formula	symmetry	case	expt.	functional	ionization energy [eV]
LiAl2PN4	I-42m	(101) surface	-	r2SCAN	4.61
Tl₂Cd₂O₃	C2/m, no. 12	(001) face	-	r²SCAN+rVV10	5.04
rutile SnO2	P42/mnm	(110) surface	SnO2 (P42/mnm): ionisation energy = 7.9 eV	r2SCAN	7.68
α-strontium cyanamide	Pnma, no. 62	(100) face	-	r²SCAN+rVV10	4.88
CsBePSe4	I-4	(100) surface	-	r²SCAN+rVV10	5.46
delafossite silver cobalt oxide	R-3m, no. 166	(01-12) face, spin polarization neglected	-	r²SCAN+rVV10	4.81
Sc₂Po₃	R-3m, no. 166	(0001) face	-	r²SCAN+rVV10	4.98
Mg₃Co₂O₆	C2/m, no. 12	(10-1) face, spin polarization neglected	-	r2SCAN	4.48
Cs₂Ag₃Te₂F	C2/m, no. 12	(001) face	-	r²SCAN+rVV10	3.16
Rb2Zn3O4	Ibam	(001) surface	-	r²SCAN+rVV10	1.81
Zn₄P₆N₁₂S	I-43m, no. 217	(100) face	-	r2SCAN	5.52
Ca₂PdH₄	I4/mmm, no. 139	(103) face	-	r²SCAN+rVV10	3.90